Compound & Case & Theory & Remark & Result \\
\hline
aqueous cleavage of the Ga-O bond of Ga(OH)2(H2O)-OSi(OH)3 (a cluster model of a silicate of Ga) by water & 3 further explicit waters, in pure water, hydrolysis & ωB97M-V/C-PCM//B3LYP-D4 & this method missed its lab check; rough, as its top isn't a saddle; the metal has fewer neighbors than in many solids, so may react far more easily than its film; the metal may hold too few waters; ωB97M-V's barriers on metals are below measured ones; forms with a further bridge, which can be much lower, were left out & largest free energy barrier at 25 °C measured from the reactants or any preceding minimum 33.4 kJ/mol; decadic logarithm of the Eyring–Polanyi rate per bond in s⁻¹ at 25 °C in neat water 6.9 \\
Si–Ge scission in SiGe by F⁻(aq) with NH$_{4}$⁺(aq) (cluster model: SiH$_{2}$(GeH$_{3}$)-GeH$_{3}$) & 3 further explicit waters, etchant at 1 mol/L, its parts already together, direct path with no adduct & ωB97M-V/C-PCM//B3LYP-D4 & this method missed its lab check; rough, as its top isn't a saddle; a lower path may exist; ωB97M-V's barriers for Ge and SiGe are far above those from measured etch rates & largest free energy barrier at 25 °C measured from the reactants or any preceding minimum 99.3 kJ/mol; log10 of the reaction rate per bond in 1/s from the Eyring equation at 25 °C with the preassociated etchant complex at 1 M -4.6 \\
the aqueous cleavage of the Si-Ge bond of SiH(OH)2-GeH3 (a cluster model of SiGe) by F⁻ & 3 further explicit waters, etchant at 1 mol/L, associative path & r2SCAN-D4/SMD//B3LYP-D4 & this method missed its lab check; ωB97M-V's barriers for Ge and SiGe are far above those from measured etch rates & largest free energy barrier at 25 °C measured from the reactants or any preceding minimum 36.3 kJ/mol; log10 k (Eyring, per bond, k in s⁻¹, 25 °C, 1 M etchant) 6.4 \\
the aqueous cleavage of the Si-N bond of Si(NHSiH3)3-NH2 (a cluster model of silicon nitride) by acid hydrolysis with H3O⁺ & 3 further explicit waters, etchant at 1 mol/L, associative path & PBE0-D3(BJ)/SMD//B3LYP-D4 & this method missed its lab check; ωB97M-V's Si-N barriers are far below those from measured etch rates & largest free energy barrier at 25 °C measured from the reactants or any preceding minimum 37.4 kJ/mol; log10 k (Eyring, per bond, k in s⁻¹, 25 °C, 1 M etchant) 6.2 \\
aqueous cleavage of the Ge-S bond of Ge(OH)3-SGeH3 (a cluster model of sulfur-passivated germanium) by OH⁻ & 3 further explicit waters, etchant at 1 mol/L, associative path & LC-ωPBE-D3(BJ)/SMD//B3LYP-D4 & this method missed its lab check & largest free energy barrier at 25 °C measured from the reactants or any preceding minimum 46.6 kJ/mol; log10 k (Eyring, per bond, k in s⁻¹, 25 °C, 1 M etchant) 4.6 \\
acidic Sc–O hydrolysis (cluster: Sc(OH)$_{2}$(H$_{2}$O)-OSc(OH)$_{2}$(H$_{2}$O), model for: Sc$_{2}$O$_{3}$, etchant: aq. H$_{3}$O⁺) & 3 further explicit waters, etchant at 1 mol/L, hydrolysis & LC-ωPBE-D3(BJ)/SMD//B3LYP-D4 & this method missed its lab check; the metal has fewer neighbors than in many solids, so may react far more easily than its film; the metal may hold too few waters; ωB97M-V's barriers on metals are below measured ones; forms with a further bridge, which can be much lower, were left out & largest free energy barrier at 25 °C measured from the reactants or any preceding minimum 60.7 kJ/mol; log10 k (Eyring, per bond, k in s⁻¹, 25 °C, 1 M etchant) 2.2 \\
aqueous cleavage of the Sn-O bond of Sn(OH)3-OIn(OH)2(H2O) (a cluster model of an oxide of In, Ga, Zn or Sn, such as IGZO or ITO) by HCl & 3 further explicit waters, etchant at 1 mol/L, its parts already together, a path on which the metal first binds the new group & r2SCAN-D4/SMD//B3LYP-D4 & this method missed its lab check; the metal has fewer neighbors than in many solids, so may react far more easily than its film; the metal may hold too few waters; ωB97M-V's barriers on metals are below measured ones; forms with a further bridge, which can be much lower, were left out & largest free energy barrier at 25 °C measured from the reactants or any preceding minimum 60.7 kJ/mol; log10 of the reaction rate per bond in 1/s from the Eyring equation at 25 °C with the preassociated etchant complex at 1 M 2.2 \\
aqueous cleavage of the Ti-N bond of Ti(OOH)(OH)2-NHTi(OH)3 (a cluster model of titanium nitride in peroxide) by H2O2 (keeping its O-O bond) & 3 further explicit waters, etchant at 1 mol/L, a path on which the metal first binds the new group & r2SCAN-D4/SMD//B3LYP-D4 & this method missed its lab check; the metal has fewer neighbors than in many solids, so may react far more easily than its film; the metal may hold too few waters; ωB97M-V's barriers on metals are below measured ones; forms with a further bridge, which can be much lower, were left out & largest free energy barrier at 25 °C measured from the reactants or any preceding minimum 61.4 kJ/mol; log10 k (Eyring, per bond, k in s⁻¹, 25 °C, 1 M etchant) 2.0 \\